DFT results

Crystal	Case	Functional	Remark	Result
atomic H adsorbed on Al/Sc-terminated Al3Sc(111) precovered with 2.5 Me-amd per nm²	2.03 nm² cell, Me-amd: N,N'-dimethylacetamidinate	rev-vdW-DF2	-	shortest H–Al bond length between adsorbate and surface 1.88 Å; shortest H–Sc bond length between adsorbate and surface 2.02 Å
atomic H adsorbed on Al-terminated θ-CuAl2(001) precovered with 2.2 Me-amd per nm²	1.83 nm² cell, Me-amd: N,N'-dimethylacetamidinate	rev-vdW-DF2	the layer has a lower arrangement that the search missed	shortest H–Al bond length between adsorbate and surface 1.64 Å